When KHg2 (I4/mmm) (non-spin-polarized) is calculated with DFT (r2SCAN), the formation energy is -0.3 eV per atom. Experimentally, KHg2 (Imma) has a formation enthalpy of -0.289 eV/atom (298 K).

We ran DFT (r2SCAN) on Th2NiPt (Amm2) and found that its shear modulus G is 24 GPa and its E is 68 GPa.

We ran r²SCAN+U+rVV10 on Rb2CrCl4 (Cmce) and found that its formation energy is -1.9 eV per atom.

We ran hybrid DFT (HSE06) on NaCu3Se2 (P2/c) and found that its atomic volume is 21 A^3/atom.

We ran DFT (r2SCAN) on Ba7MnHgGe (P4/nmm) and found that its formation energy is -0.3 eV per atom.

When AgBaSeF (P4/nmm) is calculated with r²SCAN+rVV10, the crystallographic density D_x is 6.48 g/cm^3, the energy relative to the most stable decomposition products is -64 meV per atom and the atomization energy per atom is 4.55 eV per atom.

When neodymium cuprate (Nd2CuO4) (Cmce) is calculated with DFT (r2SCAN), the formation energy is -2.8 eV per atom.

We ran DFT (r2SCAN) on SiAsH (R-3) and found that its formation energy is 0.0 eV per atom.

When Sc4MgAl8 (I4/m) is calculated with DFT (r2SCAN), the atomic volume is 18 A^3/atom.

When MgBeF4 (I-4) is calculated with hybrid DFT (HSE06), the theoretical electronic band gap is 9.1 eV.

When ScNbSb (I4/mmm) is calculated with DFT (r2SCAN), the crystallographic density D_x is 6.78 g/cm^3, the energy relative to the most stable decomposition products is 34 meV per atom, the atomization energy per atom is 5.05 eV per atom and the total DOS at the Fermi energy is 0.59 per eV per atom.

We ran r²SCAN+rVV10, harmonic on PbGeF8 (C2/m) and found that its lowest Γ-point optical phonon frequency (r2SCAN, negative if imaginary) is 68 cm-1, its maximum Γ-point phonon frequency ω_max (r²SCAN, no non-analytic term correction) is 749 cm-1, its lowest cell-doubling phonon frequency (r2SCAN, negative if imaginary) is 29 cm-1, its phonon ω_min (r2SCAN, negative if imaginary, else 0) is 0 cm-1, its maximum phonon wavenumber at the r2SCAN level is 773 cm-1 and its mode-averaged phonon frequency ω_avg from the r2SCAN meta-GGA is 298 cm-1.

When Rb2AgRhCl6 (Fm-3m) is calculated with hybrid DFT (HSE06), the theoretical minimum direct band gap is 2.30 eV.

We ran DFT (r2SCAN) on RbBrF4 (Amm2) and found that its total magnetic moment per atom is 0.0 μB per atom.

When RbNi2S2 (I4/mmm) (double counting: fixed, kelvin: 600) is calculated with PBEsol+DMFT at 600 K with a fixed double counting, paramagnetic, the gap in the paramagnetic DMFT spectral function is 0.0 eV, the DMFT mass enhancement 1/Z is 1.8, the electronic specific heat coefficient γ per formula unit from dynamical mean-field theory is 30.4 mJ/(mol K²), the largest long-lived local moment along one axis in paramagnetic DMFT is 0.4 μB and the largest DMFT instantaneous local moment m_inst along the spin quantisation axis is 1.09 μB.

We ran DFT (r2SCAN) on Cs2Al2As2O7 (P-3m1) and found that its theoretical electronic band gap is 4.5 eV.